Calculated properties

1. SiOCH, modeled as methylated amorphous SiO₂ with 2.8 Si-CH₃ and 1.4 OH per nm², p-toluidine adsorbed, 1.45 nm² cell, gas at 10 Pa: transition-state theory on r²SCAN+rVV10 (remark: not checked against measurements; one patch of a glass that a learned potential made; the slab may have a lower form) log10 of the equilibrium site occupancy (fraction of sites) by the intact molecule at 250 °C, neglecting reactions -5.1